orthorhombic vanadium silicide VSi2 [Fddd, no. 70] by DFT (PBEsol) => magnetic moment 0.00 Bohr magnetons per atom
tetragonal Zr-Nb-Bi compound ZrNbBi2 [P4mm, no. 99] by r2SCAN+D4 => magnetic moment 0.00 Bohr magnetons per atom